Computed values

GGA-PBEsol run on AlVGe2 (space group R3m) finished: atomic volume = 16.2 Å³/atom
HSE06@PBE run on trigonal MgS3Zn2 (space group P3m1, no. 156) finished: computed band gap = 3.67 eV